{"compound": "thermal ALD of Ru on Ru(10-15) from Ru(acac)2(CO)2, then NH3", "system": "doses: 10 Pa for 2 s then 100 Pa for 10 s, with 5 s purges, acac: acetylacetonate", "method": "a mean-field microkinetic model on RPBE//rev-vdW-DF2 (worse than guessing on published processes)", "remark": "this model missed its lab check; every site acts as a step edge in the model; the model has no sink for the precursor's carbon, so any that stays limits growth; no growth of Ru, with solid C favoured; that may be false, as this functional puts deposition too far uphill", "net growth per cycle (GPC) of Ru at 100 °C [atoms/nm²]": 0.00}